Simulation summary

| crystal | symmetry | case | theory | remark | work function [eV] |
|---|---|---|---|---|---|
| Pt₂AuTe₃ (0001) | P3̄m1 | slab thickness = 10.2 Å | HSE06 | - | 5.10 |
| TiW₃ (1 1 0) | Fm3̄m | slab thickness = 4.4 Å | r2SCAN | - | 4.66 |
| NbNi₃ | - | slab cut parallel to the (001) plane, thickness ≈ 14 Å | HSE06 | - | 4.25 |
| Ag₂Cu₃ | - | slab cut parallel to the (101) plane, around 8 angstroms thick, outermost silver swapped out for titanium | HSE12 | doubtful | 4.12 |
| Ni2SnSb | - | (010) film, about 10 Å thick (on the ordered crystal's own axes), with In for the outermost Sn | HISS | - | 4.39 |
| Ag₃Al (112̄0) | P6̄m2 | slab thickness = 7.2 Å | AM05 | - | 4.11 |
| MnFe2Pt2Ni | P4/mmm | (110) surface, 3.8 Å film | vdW-DF2 | not the ground state; doubtful | 4.79 |
| TaWGe | P-62m | (10-10) surface, 6.1 Å film | r²SCAN+SOC | - | 4.70 |
| CuZn₂Al (1 0 0) | I4/mmm | slab thickness = 7.5 Å | r2SCAN | - | 4.46 |
| PdGaO₂ (112̄0) | R3̄m | slab thickness = 8.8 Å | LDA | - | 5.05 |
| Mn5Rh | P-62m | (10-10) surface, 15.1 Å film | LDA | doubtful: the cells may be in different spin or electronic states, so their differences needn't come from the stated change | 4.57 |
| SrPd2Si2 | I4/mmm | (100) surface, 6.4 Å film | AM05 | - | 3.19 |
| Hf3Pd2In3 | P-62m | (10-10) surface, 6.4 Å film | PBEsol | - | 4.15 |
| Pd₂AgCuIn (112̄0) | R3m | slab thickness = 8.7 Å | r²SCAN+rVV10 | doubtful: the cells may differ in a second way, such as a distortion that only some of them made, so their differences needn't come from the stated change | 4.36 |
| YPtAg | - | slab cut parallel to the (010) plane, roughly 14 angstroms thick, using the ordered phase's crystallographic axes | WC | - | 2.16 |
| TaPt₃Ni (0 0 1) | C2/c | slab thickness = 8.9 Å | HSE12s | - | 5.14 |